{"compound": "GaAs(110) slab with 6.7 HCl per nm² adsorbed on its originally bare surface", "system": "reaction HCl(g) → HCl(surface, split or whole), 1.35 nm² slab cell", "method": "r²SCAN+rVV10", "remark": "this method missed its lab check on metals; a rebuilt layer, which a real surface needn't reach", "mean differential reaction energy over the range from zero to this coverage [eV]": -1.09, "mean energy of reaction for raising the coverage from 4.4 per nm² to this value [eV]": -0.26}
{"compound": "26.5 O per nm² adsorbed on fully H-capped Ge(110) (one H on every topmost Ge)", "system": "reaction H2O(g) → O(surface) + H2(g), 1.36 nm² slab cell", "method": "RPBE//r²SCAN+rVV10", "remark": "r2SCAN+rVV10 missed its lab check on metals; a rebuilt layer, which a real surface needn't reach", "mean differential reaction energy over the range from zero to this coverage [eV]": 0.21}